DFT results

melt-quenched amorphous InGaZnO4 (quench rate 3 K/ps), O atom (neighbours Ga at 1.80 Å (which has 4 O), Zn at 1.93 Å (4 O), In at 2.21 Å (6 O)), defect-free cell from quench 2, reconstructed into a lower-energy geometry, 1 eV spectral smearing, energy scale anchored to the experimental peak of ZnO
functional: r2SCAN with a full core hole
remark: such values missed their lab check; a learned potential made the glass
O K-edge XANES onset energy at σ = 0.25 Mb: 532.03 eV
O K-edge XAS centroid (528–548 eV): 538.73 eV
O K-edge XANES peak energy (peak 1 of 3): 533.8 eV
O K-edge XAS peak position (peak 2 of 3): 537.5 eV
O K-edge XANES peak position (peak 3 of 3): 546.6 eV